Q: What does B3LYP give for tetragonal BiCuSeO (space group P4/nmm)?
A: The theoretical band-gap energy is 1.54 eV.
Measurements on it find a band gap of 0.8 eV (ZrSiCuAs type, approximate).

Task: estimate the DFT (LDA) result for orthorhombic VWO₅ (space group Pmn2₁) (+2.4% equibiaxial strain in (001), other strain components zero).
Answer: net magnetic moment μ 0.14 μB per atom

Q: What does DFT (PBEsol) give for GaAlO3 (space group Cm) (+0.75% biaxial strain in the (001) plane)?
A: The effective mass of electrons is 0.31 m_e.

Q: What does PET-OMat-S (machine-learned potential) give for rhombohedral In₃Al₂N₅ (space group R3m)?
A: The volume per atom is 13.8 Å³ per atom.

Q: What does PET-OMat-S (machine-learned potential) give for monoclinic MgAlPO₅ (space group P2₁/c) (+3.38% shear deformation between [010] and [001])?
A: The lowest optical phonon frequency at Γ (imaginary shown as negative) is 81.66 cm⁻¹.

Task: estimate the PBE+D3(BJ) result for monoclinic WSeS (space group Cm) (-1% biaxial strain parallel to (001)).
Answer: longest S bond length in the first coordination shell 2.402 Å and lattice strain Δd/d0 of the (001) planes 0.540 %

Q: What does DFT (r2SCAN) give for cubic AlAs (space group F4̄3m) (keeping the AlP lattice)?
A: The low-frequency dielectric constant is 9.5.
In experiments on unstrained AlAs (F-43m), the static permittivity is 10.06 (300 K).

Q: What does HSEsol give for IrP3 (space group Im-3) (on the lattice of IrAs3)?
A: The theoretical direct band gap is 0.950 eV.